r²SCAN run on Y3NiAl4 [No. 229] finished: crystallographic density D_x = 4.257 g cm⁻³, average nearest-neighbor distance = 3.016 Å, lattice parameter a = 6.966 Å, average nearest-neighbor distance around Y (CN = 8) = 3.016 Å, average nearest-neighbor distance around Ni (CN = 8) = 3.016 Å
r²SCAN run on TiIn6 [Fm-3m] finished: crystallographic density D_x = 7.230 g cm⁻³, average nearest-neighbor distance = 3.104 Å, lattice parameter a = 8.780 Å, average Ti-site bond length (12 nearest neighbors) = 3.104 Å
r²SCAN run on TiAg3Te4 [P-43m] finished: crystallographic density D_x = 5.450 g cm⁻³, average nearest-neighbor distance = 2.701 Å, lattice parameter a = 6.453 Å, average Te-site bond length (4 nearest neighbors) = 2.734 Å
r²SCAN run on Ba8Cu3Au [No. 12] finished: crystallographic density D_x = 5.032 g cm⁻³, average nearest-neighbor distance = 3.387 Å, lattice parameter a = 11.37 Å, b-axis lattice constant = 11.38 Å, c-axis length = 8.094 Å, interaxial angle β in the conventional cell = 110.5 degrees
r²SCAN run on HgGa4P4Te [No. 160] finished: crystallographic density D_x = 5.367 g cm⁻³, average nearest-neighbor distance = 2.406 Å, lattice parameter a = 3.944 Å, c-axis length = 50.36 Å, average Te-site bond length (4 nearest neighbors) = 2.760 Å
r2SCAN+D3(BJ) run on HfSeS [No. 10] finished: crystallographic density D_x = 6.713 g cm⁻³, average nearest-neighbor distance = 2.583 Å, average nearest-neighbor distance around S (CN = 3) = 2.547 Å, average nearest-neighbor distance around Se (CN = 3) = 2.661 Å
r²SCAN run on FePt3B2 [No. 42] finished: crystallographic density D_x = 15.62 g cm⁻³, average nearest-neighbor distance = 2.315 Å, lattice parameter a = 4.908 Å, b-axis lattice constant = 7.751 Å, c-axis length = 7.408 Å, average Pt-site bond length (15 nearest neighbors) = 2.727 Å
r²SCAN run on LiMgBO3 (lithium magnesium borate) [No. 2] finished: crystallographic density D_x = 2.625 g cm⁻³, average nearest-neighbor distance = 1.568 Å, lattice parameter a = 5.052 Å, b-axis lattice constant = 5.134 Å, c-axis length = 5.752 Å, average Mg-site bond length (5 nearest neighbors) = 2.050 Å
r²SCAN run on Zr2VC3 [No. 123] finished: crystallographic density D_x = 6.325 g cm⁻³, average nearest-neighbor distance = 2.188 Å, lattice parameter a = 3.235 Å, c-axis length = 13.52 Å, average Zr-site bond length (6 nearest neighbors) = 2.291 Å
r2SCAN+D3(BJ) run on ordered In0.5Ga0.5At3 [No. 5] finished: crystallographic density D_x = 7.274 g cm⁻³, average nearest-neighbor distance = 2.917 Å, lattice parameter a = 7.354 Å, b-axis lattice constant = 12.77 Å, c-axis length = 7.398 Å, interaxial angle β in the conventional cell = 108.3 degrees
r²SCAN run on ordered BaZn2CdAl0.5Ga0.5 [No. 38] finished: crystallographic density D_x = 6.003 g cm⁻³, average nearest-neighbor distance = 2.806 Å, lattice parameter a = 6.439 Å, b-axis lattice constant = 6.619 Å, c-axis length = 11.13 Å, average Cd-site bond length (5 nearest neighbors) = 2.791 Å
r²SCAN run on LaAlSe2 [P21/m] finished: crystallographic density D_x = 5.479 g cm⁻³, average nearest-neighbor distance = 2.679 Å, lattice parameter a = 6.022 Å, b-axis lattice constant = 4.164 Å, c-axis length = 8.341 Å, interaxial angle β in the conventional cell = 110.2 degrees
r²SCAN run on MgO (magnesia) [No. 136] finished: crystallographic density D_x = 2.711 g cm⁻³, average nearest-neighbor distance = 1.951 Å, lattice parameter a = 5.498 Å, c-axis length = 3.267 Å, average Mg-site bond length (4 nearest neighbors) = 1.973 Å; vs experimental value: MgO (magnesia, Fm-3m): density 3.58 g/cm³
r²SCAN run on TaAl2 [No. 191] finished: crystallographic density D_x = 8.107 g cm⁻³, average nearest-neighbor distance = 2.647 Å, lattice parameter a = 4.478 Å, c-axis length = 2.771 Å, average Ta-site bond length (14 nearest neighbors) = 2.910 Å
HSE run on Si2GeC [No. 8] finished: crystallographic density D_x = 3.931 g cm⁻³, average nearest-neighbor distance = 2.028 Å, lattice parameter a = 6.021 Å, b-axis lattice constant = 10.41 Å, c-axis length = 5.695 Å, interaxial angle β in the conventional cell = 90.04 degrees
r²SCAN run on SrGa2Se4 (strontium selenogallate) [No. 97] finished: crystallographic density D_x = 4.758 g cm⁻³, average nearest-neighbor distance = 2.546 Å, lattice parameter a = 7.788 Å, c-axis length = 6.247 Å, average nearest-neighbor distance around Ga (CN = 4) = 2.421 Å